barium zinc oxide (P3$_1$21); DFT (r2SCAN) (remark: without LO-TO splitting); top zone-centre optical mode: 628 1/cm
CaGa$_2$S$_3$Se (P1); SevenNet-l3i5 (machine-learned potential) (remark: without LO-TO splitting); top zone-centre optical mode: 351 1/cm
CuIn (P6/mmm); DFT (r2SCAN) (remark: without LO-TO splitting); top zone-centre optical mode: 214 1/cm
AsCu$_4$ (I4/m), [110] axis strained uniaxially by -2.4%; DFT (r2SCAN) (remark: without LO-TO splitting); top zone-centre optical mode: 210 1/cm
Al$_2$NiPtTi$_2$ (P$\bar{6}$m2); DFT (PBEsol) (remark: without LO-TO splitting); top zone-centre optical mode: 363 1/cm
shandite-type In$_2$Ni$_3$Se$_2$, pressure: 8 GPa; SevenNet-0 (machine-learned potential) (remark: without LO-TO splitting); top zone-centre optical mode: 338 1/cm
GaNi$_2$Pd (P4/mmm), ε$_{biax}$ = +1.6% in the (110) plane; DFT (PBEsol) (remark: without LO-TO splitting); top zone-centre optical mode: 253 1/cm
CeSnO4 (P4/mmm), -3% biaxial strain in the (001) plane; DFT (PBEsol) (remark: without LO-TO splitting); top zone-centre optical mode: 615 1/cm
4H-germanium (P6$_3$/mmc), uniaxially strained by -2.4% along [11$\bar{2}$0], zero transverse strain; DFT (PBEsol) (remark: without LO-TO splitting); top zone-centre optical mode: 296 1/cm; vs measured: unstrained Ge (diamond, Fd-3m): highest zone-centre phonon = 300.7 cm⁻¹ (single crystal, 298 K, Raman scattering)
Co2SbAsTe2 (P21); DFT (PBEsol) (remark: without LO-TO splitting); top zone-centre optical mode: 278 1/cm
Ni3Pb (Pm-3m); EAM (force field) (remark: without LO-TO splitting); top zone-centre optical mode: 182 1/cm
WZr2TiN2 (Amm2); SevenNet-0 (machine-learned potential) (remark: without LO-TO splitting); top zone-centre optical mode: 496 1/cm
Cr$_3$CuIr$_2$Zr$_6$ (Cmmm); SevenNet-0 (machine-learned potential) (remark: without LO-TO splitting); top zone-centre optical mode: 236 1/cm
As$_2$CsMg$_2$Na (P4mm); r2SCAN+D4 (remark: without LO-TO splitting); top zone-centre optical mode: 305 1/cm
FeSi-type GeRu, [001] axis strained uniaxially by -1%; DFT (r2SCAN) (remark: without LO-TO splitting); top zone-centre optical mode: 300 1/cm
PbTe$_4$Zn$_3$ (R3m); MACE-MPA-0+D3(BJ) (machine-learned potential) (remark: without LO-TO splitting); top zone-centre optical mode: 182 1/cm
La3InS (Pm-3m); DFT (PBEsol) (remark: without LO-TO splitting); top zone-centre optical mode: 366 1/cm
BaY4Ca (P4/mmm); hybrid DFT (HSE06) (remark: without LO-TO splitting); top zone-centre optical mode: 160 1/cm
CdInTi$_{10}$ (C2/m), [100] axis strained uniaxially by -2%; PET-OMAD-S (machine-learned potential) (remark: doubtful: it relaxed to a cell whose proportions differ from the given one's by over 8%; without LO-TO splitting); top zone-centre optical mode: 265 1/cm
PtRh (Pm$\bar{3}$m); hybrid DFT (HSE06) (remark: without LO-TO splitting); top zone-centre optical mode: 174 1/cm
MgCd2Te3 (Cmc21), on the lattice of MgHg2Te3; hybrid DFT (HSE06) (remark: without LO-TO splitting); top zone-centre optical mode: 247 1/cm
Be$_4$S$_7$SeZn$_4$ (P3m1); DFT (PBEsol) (remark: without LO-TO splitting); top zone-centre optical mode: 619 1/cm
Sc2Ge (P-3m1); DFT (LDA) (remark: without LO-TO splitting); top zone-centre optical mode: 239 1/cm
AlAuZr (F$\bar{4}$3m); WC (remark: without LO-TO splitting); top zone-centre optical mode: 257 1/cm